Simulation summary

GGA-PBEsol run on Mg4Sc3TiRh4Pt4 (P-42m) finished: volume per atom = 15.6 Å3/atom
SevenNet-0 (machine-learned potential) run on BeCu2I4 (I-42m) finished: volume per atom = 30.2 Å3/atom